Computed values

compound, space group, functional, average imaginary part of the interband relative permittivity (800–2500 nm)
Ta4Mo, I4/mmm, r2SCAN, 18
PRh2SiSr, "I4mm, #107", r2SCAN, 23
AuCu, "Pmma, #51", r2SCAN, 18
FeRu4V3, "R-3m, #166", r2SCAN, 49
Hf2CoP, P21/m, r2SCAN, 32
MnNbNi6, "P4/mmm, #123", r2SCAN, 49
GeLa4S2Se, "P2/m, #10", r²SCAN+rVV10, 5.5
HfN4Ti3, "Pm-3m, #221", r2SCAN, 5.4
CuGeSc, "P63mc, #186", r2SCAN, 12
NiZn2Al, Pmmn, r2SCAN, 18
Ge2Mn3SiZr3, "P-62m, #189", r2SCAN, 30
MgPd5Te, P4/mmm, r2SCAN, 46
CN2Ti6, "P42/mnm, #136", r2SCAN, 23
PdCu2Au2, Cmc21, r2SCAN, 20
SrRh6SiBi3, P-6m2, r2SCAN, 35
CuGe3LaSr, "Fmmm, #69", r2SCAN, 16